Within HSE06 on r2SCAN geometries, an In atom (bonded to 5 O at 2.00 to 2.61 Å) in amorphous InGaZnO4 of low density (5.53 g/cm³) (defect-free, quenched sample 3) (remark: such values missed their lab check, which had only other elements; a learned potential made the glass; the sign means little, as η is near 1) is found to have a quadrupole coupling C_Q of ¹¹⁵In of 392 MHz. An In atom (neighbours O at 2.08, 2.13, 2.13 and 2.27 Å; H at 1.84 Å; nearest metal In at 3.31 Å; 1.84 Å from the defect) at an O vacancy holding one H (charge +1; as H on metal; the missing O was bonded to 4 In; nearest metals In at 2.1 Å, In at 2.2 Å, In at 2.3 Å, In at 2.6 Å and In at 3.5 Å) in a-InGaZnO (In:Ga:Zn = 10:1:1) was studied in r²SCAN (remark: such values missed their lab check, which had only other elements; a learned potential made the glass), where its quadrupole coupling C_Q of ¹¹⁵In equals 72 MHz and its field-gradient asymmetry η equals 0.44. An In atom (bonded to 6 O; to 5 O without the defect; 3.17 Å from the defect) at interstitial H (charge -1; as a hydroxyl; nearest metals In at 2.7 Å, In at 2.8 Å, In at 2.9 Å, Ga at 2.9 Å and Ga at 2.9 Å) in a-InGaZnO (In:Ga:Zn = 2:1:1) was studied in HSE06 on r2SCAN geometries (remark: such values missed their lab check, which had only other elements; a learned potential made the glass; metals trap two of the electrons, and in HSE06 such forms are almost never as stable as charge +1; includes a lasting rearrangement of the glass), where its quadrupole coupling C_Q of ¹¹⁵In equals -96 MHz. An In atom (neighbours O at 2.05, 2.07, 2.17, 2.23 and 2.29 Å; nearest metal Zn at 3.08 Å; 2.73 Å from the defect) at interstitial H (charge +1; as a hydroxyl; nearest metals Zn at 2.4 Å, In at 2.5 Å, In at 2.6 Å, In at 2.7 Å and In at 2.7 Å) in amorphous In-Ga-Zn oxide (In:Ga:Zn = 4:1:1) was studied in HSE06 on r2SCAN geometries (remark: such values missed their lab check, which had only other elements; a learned potential made the glass), where its quadrupole coupling C_Q of ¹¹⁵In equals 336 MHz and its field-gradient asymmetry η equals 0.87.